Task: estimate the r2SCAN+U result for MgMnF6 (P-31c, #163).
Answer: average Bader volume per Mg atom 4.6 Å^3, average Bader volume per Mn atom 6.1 Å^3 and average Bader volume per F atom 13.2 Å^3

Task: estimate the r²SCAN result for MgHf4In5 (P4/mmm, #123).
Answer: average Bader volume per Mg atom 7.4 Å^3, average Bader volume per Hf atom 18.7 Å^3 and average Bader volume per In atom 26.7 Å^3